Calculated properties

| Compound | Symmetry | System | Method | Isotropic component of the ¹H hyperfine tensor [MHz] | Axial component b of the ¹H hyperfine tensor (with A∥ = a + 2b) [MHz] | Spin density integrated over the atom's Voronoi cell [electrons] |
|---|---|---|---|---|---|---|
| h-BN | P63/mmc | B on N's site next to interstitial H, at the measured lattice, charge 0, spin 1/2, about Cs symmetry, nucleus: H with 2 B at 1.24 to 1.38 Å, part of the defect, 1.24 Å from the atom with the most spin | PBEsol on HSE06 geometries | 26.8 | -9.43 | 0.070 |